Computed values

With PBEsol + Boltzmann transport with a constant mean free path, we obtain for Cu3Au-type PtCu3 (r2SCAN-relaxed structure) (remark: not checked against measurements) a transverse orbital magnetoresistance Δρ/ρ (averaged over three axes, with field times mean free path at 100 T nm) of 0.87 %, a transverse orbital magnetoresistance Δρ/ρ (averaged over three axes, with field times mean free path at 1000 T nm) of 18 %, a longitudinal orbital magnetoresistance Δρ/ρ (averaged over three axes, with field times mean free path at 100 T nm) of 0.14 % and a longitudinal orbital magnetoresistance Δρ/ρ (averaged over three axes, with field times mean free path at 1000 T nm) of 2.5 %.